DFT results

Q: What does r2SCAN+rVV10 give for one H2 molecule on free-standing pristine monolayer 1H-WS2 (at the transition state for passing through) (remark: the gas bonds to the opening on its way, and may stay there; the molecule splits and forms again on the way)?
A: The opening enlargement, mean lateral displacement of the nearest S atoms away from the guest is 0.03 Å, the opening enlargement, mean lateral displacement of the nearest W atoms away from the guest is 0.12 Å, the maximum displacement d$_{max}$ of any atom in the sheet is 0.25 Å, the distortion energy of the sheet is 1.25 eV and the total spin magnetic moment is 2 μB.

Task: estimate the r2SCAN+rVV10 result for one Xe atom on a free-standing h-BN monolayer with a single-hexagon pore (six atoms removed), each of the 6 pore-edge atoms saturated by one H (at the maximum of the minimum-energy path through the sheet).
Answer: opening enlargement, mean lateral displacement of the nearest B atoms away from the guest 0.15 Å